First-principles data

When the reaction In-O-H* + SiCl4 → In-O-SiCl3* + HCl (next cycle's ligand exchange; following O-H* + InMe3 → O-InMe2* + CH4 and then O-InMe2* + H2O → O-InMe(OH)* + CH4 and then O-InMe(OH)* + H2O → O-In(OH)2* + CH4; the grafted In is bonded to one O and one OH of the surface) on α-cristobalite SiO2(101) with 4.9 single silanols per nm² (1.63 nm² cell) is calculated with transition-state theory on rev-vdW-DF2//r2SCAN+rVV10 (remark: r2SCAN+rVV10 missed its lab check on barriers; a lower path may exist; other bonds change too; the starting surface has a lower form), the log10 of the reaction rate per free site (s⁻¹) from the gas phase at 1 Torr and 100 °C is 1.2, the log10 of the reaction rate per free site (s⁻¹) from the gas phase at 1 Torr and 200 °C is 1.1, the log10 of the reaction rate per free site (s⁻¹) from the gas phase at 1 Torr and 300 °C is 1.1, the log10 of the reaction rate per free site (s⁻¹) from the gas phase at 1 Torr and 400 °C is 1.1, the lg k, k in s⁻¹, for barrier crossing from an intermediate at 100 °C is -0.6 and the lg k, k in s⁻¹, for barrier crossing from an intermediate at 200 °C is 2.1.